alpha-silver gallium oxide by r²SCAN -> mean atoms-in-molecules (AIM) basin volume for Ag 17.8 Å³, mean atoms-in-molecules (AIM) basin volume for Ga 7.0 Å³, mean atoms-in-molecules (AIM) basin volume for O 11.5 Å³
monoclinic LiTl2U2S6 (C2/m) by r²SCAN+rVV10 -> mass density 6.00 g/cm³
LaZn11 (I41/amd) by r²SCAN -> plasma energy 3.54 eV, RMS Fermi velocity 5.36 ×10⁵ m/s, product of electrical resistivity ρ and carrier mean free path λ 23.8 ×10⁻¹⁶ Ω m², lowest plasma frequency ω_p 3.34 eV, largest principal plasma frequency 3.91 eV, resistivity–mean free path product along the best axis 21.1 ×10⁻¹⁶ Ω m²
rhombohedral BaMg(CO3)2 (barium magnesium carbonate) (R-3c) by r²SCAN -> Mg quadrupolar coupling magnitude 0.784 MHz, Mg NQR frequency ν_NQR (highest line) 0.235 MHz, electric field gradient V_zz at C 3.10 ×10²¹ V/m², asymmetry parameter η of the C EFG tensor 0.00, electric field gradient V_zz at O 12.2 ×10²¹ V/m², asymmetry parameter η of the O EFG tensor 1
monoclinic SrLaCoRuO6 (Pc) by HSE06 -> computed smallest direct gap 2.22 eV
monoclinic C6H18N4O6 (P2_1/c) by r²SCAN+rVV10 -> mean atoms-in-molecules (AIM) basin volume for C 8.0 Å³, mean atoms-in-molecules (AIM) basin volume for H 5.0 Å³, mean atoms-in-molecules (AIM) basin volume for O 16.1 Å³, mean atoms-in-molecules (AIM) basin volume for N 9.0 Å³
monoclinic Mg6Pt5Cu (P2/m) by r²SCAN -> intensity reflection coefficient at 450 nm 62 %, intensity reflection coefficient at 550 nm 62 %, intensity reflection coefficient at 633 nm 67 %, intensity reflection coefficient at 650 nm 67 %
tetragonal Y2Pt3GaSn4 (P-4m2) by r²SCAN -> gallium 4p occupation number per atom 2.2, band center ε_4p − E_F of occupied Ga states -4.35 eV, tin 5s occupation number per atom 1.3, band center ε_5s − E_F of occupied Sn states -8.36 eV, tin 5p occupation number per atom 2.8, band center ε_5p − E_F of occupied Sn states -3.85 eV
triclinic AlPS4 (aluminum thiophosphate) (P-1) by r²SCAN+rVV10 -> average QTAIM charge of Al 2.35 e, average QTAIM charge of P 1.59 e, average QTAIM charge of S -0.98 e
orthorhombic Ba3TeSe2 (Immm) by r²SCAN+rVV10 -> incompressibility 37 GPa
monoclinic InAl2Br8 (C2/m) by r²SCAN+rVV10 -> m_e* (3° from a*) 2.4 m_0, electron effective mass m_e* along the b direction 12 m_0, electron effective mass m_e* at 3° from c 16 m_0
triclinic Rb2AsCl3F2 (P-1) by r²SCAN+rVV10 -> density-of-states mass of conduction electrons 1.8 m_0, N_c at 300 K 6.2e+19 per cm³, energy separation to the next conduction band 0.26 eV, effective hole mass 4.2 m_0, hole density-of-states effective mass 6.7 m_0, effective density of states in the valence band at 300 K 4.4e+20 per cm³
orthorhombic ZrZn3 (Pmmn) by r²SCAN -> L* 73, redness (a*) 1, CIELAB b* (+ yellow, − blue) 7, metric chroma C*_ab 7
tetragonal Nd2ScSi2 (P4/mbm) by r²SCAN -> electric field gradient V_zz at Sc 3.19 ×10²¹ V/m², asymmetry parameter η of the Sc EFG tensor 0.00, Sc quadrupolar coupling magnitude 17.0 MHz, Sc NQR frequency ν_NQR (highest line) 3.63 MHz, electric field gradient V_zz at Si 2.51 ×10²¹ V/m², asymmetry parameter η of the Si EFG tensor 0.26
triclinic Sr2CoWO6 (strontium cobalt tungstate) (P-1) by r²SCAN+U -> T_MF 34 K, θ_CW -35 K, spin-wave bandwidth 5.9 meV, largest spin-wave velocity 6.9 km s⁻¹, slowest magnon speed 0.47 km s⁻¹
Nd3Ni6Ga2 (Im-3m) by r²SCAN -> Nd 5d contribution to N(E_F) in states per eV per Nd atom 0.90, Ni 3d contribution to N(E_F) in states per eV per Ni atom 0.49, Ga 4s contribution to N(E_F) in states per eV per Ga atom 0.034, Ga 4p contribution to N(E_F) in states per eV per Ga atom 0.82